Computed values

Calculations on AgY$_{4}$Te$_{2}$Se [P2/m] with r²SCAN+rVV10 yield an electronic density of states N(E$_{F}$) with SO coupling of 0.58 per eV per atom.
Calculations on Co$_{4}$Cu$_{3}$CaO$_{12}$ [Im$\bar{3}$] with HSE06 hybrid DFT yield a computed band gap E$_{g}$ of 0.00 eV.